Computed values

1. silanol-terminated SiO2(101) in the α-cristobalite structure, α_OH = 4.9 OH/nm² (single silanols only), reaction O-Cu(hfac)* + N2H4 → O-Cu(NHNH2)* + Hhfac (co-reactant's ligand exchange; following O-H* + Cu(hfac)2 → O-Cu(hfac)* + Hhfac; the grafted Cu is bonded to one O of the surface), cell cross-section 1.63 nm² parallel to the surface: RPBE//r2SCAN+rVV10 (remark: not checked against measurements) adsorption energy before reaction (negative if bound) -0.77 eV, E_rxn (separated products vs. separated reactants) -0.44 eV, E_rxn at the most stable site found (separated products vs. separated reactants) -0.48 eV, energy of the adsorbed products relative to the separated reactants, before desorption 0.41 eV, ΔE_des of the gaseous product -0.85 eV